Calculated properties

silanol-terminated SiO2 (α-cristobalite, (101) face) with 4.9 single ≡Si–OH sites per nm², Si atom (in C4H11NSi; bonded to N and 2 C, and to O of the surface) of the adsorbed product of the step O-SiMe2(NMe2)* + H → O-SiMe2(NMeCH2)* + H2 (earlier: SiMe2(NMe2)2 binds at O-H and loses NMe2 as HNMe2), adsorbed at an areal density of 0.61/nm² by PBEsol ΔSCF on r2SCAN+rVV10 geometries (remark: not checked against measurements; the product may have lower forms) -> Si 2p3/2 BE shift vs. Si bonded to 2 N and 2 C in Me2Si(NMe2)2(g) 1.06 eV